Cs3Mn2SnBr9 (space group P-3m1) | r2SCAN+U+rVV10 | energy offset ΔE to the next same-spin valence band 1.05 eV
monoclinic RhFe$_{2}$Cl$_{8}$ (space group Cm) | r2SCAN+U+rVV10 | energy offset ΔE to the next same-spin valence band 0.44 eV
CeEuAgTe3 (space group Cmcm) | r2SCAN+rVV10 | energy offset ΔE to the next same-spin valence band 0.00 eV | separation of the valence-band edges of the two spin channels 0.79 eV
trigonal NpMnKO$_{6}$ (space group P312) | r2SCAN meta-GGA | energy offset ΔE to the next same-spin valence band 0.02 eV
tetragonal Ni$_{3}$K$_{4}$F$_{10}$ (space group I4/mmm) | r2SCAN+U | energy offset ΔE to the next same-spin valence band 0.00 eV
K3Ra2UO6 (space group C2/m) | r2SCAN+U | energy offset ΔE to the next same-spin valence band 1.32 eV | separation of the valence-band edges of the two spin channels 1.33 eV
cubic PuNdRb$_{2}$O$_{6}$ (space group Fm-3m) | r2SCAN meta-GGA | energy offset ΔE to the next same-spin valence band 0.00 eV
tetragonal CuNaPS$_{4}$ (space group I4/mcm) | r2SCAN meta-GGA | energy offset ΔE to the next same-spin valence band 0.00 eV
monoclinic MoNa$_{3}$F$_{6}$ (space group P2$_{1}$/c) | r2SCAN+U | energy offset ΔE to the next same-spin valence band 0.00 eV
Eu2GeSe4 (space group P21/m) | r2SCAN+rVV10 | energy offset ΔE to the next same-spin valence band 0.00 eV | separation of the valence-band edges of the two spin channels 1.52 eV
triclinic C$_{16}$H$_{20}$Cu$_{2}$MgN$_{2}$O$_{22}$ (space group P-1) | r2SCAN+rVV10 | energy offset ΔE to the next same-spin valence band 0.04 eV
triclinic MnAgS$_{2}$ (space group P-1) | r2SCAN meta-GGA | energy offset ΔE to the next same-spin valence band 0.37 eV
monoclinic FeMnSi$_{2}$O$_{6}$ (space group C2/c) | r2SCAN+U | energy offset ΔE to the next same-spin valence band 0.02 eV
monoclinic Mn$_{2}$TlSbCl$_{8}$ (space group C2/m) | r2SCAN+U+rVV10 | energy offset ΔE to the next same-spin valence band 0.08 eV
Ca2YRuO6 (space group P21/c) | r2SCAN meta-GGA | energy offset ΔE to the next same-spin valence band 0.09 eV
orthorhombic Co$_{3}$La$_{4}$O$_{9}$ (space group Pnma) | r2SCAN+U | energy offset ΔE to the next same-spin valence band 0.00 eV